Calculated properties

Calculations on the N-Hf pair (N_{O}–Hf_{Y}) in cubic Y2O3 (charge 0, on the Y site with 6 O at 2.25 to 2.33 Å, atom: O with 1 Hf at 2.12 Å and 3 Y at 2.33 to 2.38 Å, 2.1 Å from the defect) with PBEsol ΔSCF on r2SCAN geometries (remark: such values missed their lab check) yield a core-level O 1s binding-energy shift (relative to the perfect crystal) of 0.19 eV.
Calculations on an O atom (bonded to 2 Si at 1.63 to 1.64 Å with an angle of 150°; 0.0 Å from the defect's centre; 4.2 Å into the amorphous SiO2 from the interface) at an O dangling bond (backed by one Si) (charge +1; 4.2 Å into the amorphous SiO2 from the interface) in a stack of (111)Si/SiO2 structure with HSE06 ΔSCF (remark: atoms' shifts narrowly missed their lab check; one small model of the interface; atoms move off their sites; the defect has rebonded away from its first site; not converged with the cell's size) yield a core-level O 1s binding-energy shift (relative to the mean line inside the amorphous SiO2 without the defect) of 0.13 eV.
Calculations on an O atom (bonded to H and C, and to Co of the surface) of intact adsorbed BuOH on bare (0001)-oriented cobalt surface (coverage 1.19 per nm²) with r2SCAN ΔSCF on r2SCAN+rVV10 geometries (remark: not checked against measurements) yield a core-level O 1s binding-energy shift (relative to O bonded to H and C in gaseous BuOH, after adding the adsorbate-free surface's work function) of -0.60 eV, an initial-state part of the O 1s shift (relative to O bonded to H and C in gaseous BuOH, after adding the adsorbate-free surface's work function) of 2.38 eV and a final-state (screening) part of the O 1s shift (relative to O bonded to H and C in gaseous BuOH, after adding the adsorbate-free surface's work function) of -2.98 eV.
With HSE06 ΔSCF on r2SCAN geometries, we obtain for an O atom (neighbours In at 2.06 Å (which has 3 O), In at 2.19 Å (6 O), In at 2.20 Å (6 O); 1.71 Å from the defect) at an O vacancy with two H 4.1 and 4.2 Å away (charge 0; as two H on metals; the missing O was bonded to 4 In; the metals nearest to the vacant site are In at 2.3 Å, In at 2.6 Å, In at 2.6 Å, In at 2.8 Å and Zn at 3.0 Å) in indium zinc oxide (amorphous, 1 In per 2 Zn) (remark: not checked against measurements; a learned potential made the glass) a core-level O 1s binding-energy shift (relative to its element's mean in the defect-free film) of -0.50 eV.
With PBEsol ΔSCF on r2SCAN+rVV10 geometries, we obtain for a surface O atom (bonded to H and 2 La, and to Hf of the adsorbate; donating an H bond to O; 0.1 Å above the adsorbate-free surface's top heavy atom) beside the adsorbed product of the step O-H* + Hf(NEtMe)4 → O-Hf(NEtMe)3* + HNEtMe on hydroxylated hexagonal La2O3(0001), with 10.0 OH per nm² (coverage 0.83 per nm²) (remark: its lab check passed, but had no case like this; one of several forms of this termination; the surface is metastable, as it has a lower form; the substrate's O line converged slowly; the product may have lower forms; a little less sure, as it converged slowly) a core-level O 1s binding-energy shift (relative to the substrate's own line) of 2.34 eV.
Calculations on an O atom (bonded to 3 Hf at 2.03 to 2.16 Å; 2.5 Å from the defect's centre; 3.4 Å into the amorphous HfO2 from the SiO2/HfO2 interface nearest the channel's upper face) at an O vacancy (charge 0; 2.7 Å into the amorphous HfO2 from the SiO2/HfO2 interface nearest the channel's upper face) in a stack of film of HfO2 on SiO2-covered Si(001) with PBEsol ΔSCF on HSE06 geometries (remark: atoms' shifts narrowly missed their lab check; one small model of the interface; without the defect, a final state kept from drawing electrons into an empty level; a final state kept from drawing electrons into an empty level) yield a core-level O 1s binding-energy shift (relative to the same atom without the defect) of 0.03 eV, an initial-state part of the O 1s shift (relative to the same atom without the defect) of 0.11 eV and a final-state (screening) part of the O 1s shift (relative to the same atom without the defect) of -0.08 eV.
Calculations on an O atom (neighbours Zn at 1.91 Å (which has 4 O), Ga at 1.95 Å (5 O), Zn at 2.01 Å (4 O), Zn at 2.02 Å (5 O)) in gallium zinc oxide (amorphous, 1 Ga per 2 Zn) (defect-free, quenched sample 4) with HSE06 ΔSCF on r2SCAN geometries (remark: not checked against measurements; a learned potential made the glass) yield a core-level O 1s binding-energy shift (relative to its element's mean in the defect-free film) of -0.54 eV.
With HSE06 ΔSCF, we obtain for an O atom (bonded to 2 Si at 1.59 to 1.64 Å with an angle of 124°; 2.7 Å from the defect's centre; 2.2 Å into the amorphous SiO2 from the interface) at an O vacancy with added 2 F (charge 0; 0.5 Å into the amorphous HfO2 from the interface) in a stack of amorphous HfO2/amorphous SiO2 heterostructure (remark: atoms' shifts narrowly missed their lab check; one small model of the interface; includes a wider rearrangement of the stack) a core-level O 1s binding-energy shift (relative to the same atom without the defect) of 0.63 eV.